V adatom on free-standing DV-graphene, relaxed adsorption geometry / r²SCAN+rVV10 / Bader charge of V 1.53 e / Hirshfeld moment of V 1.01 μB / net spin moment 1 μB / shortest V-C distance 2.01 Å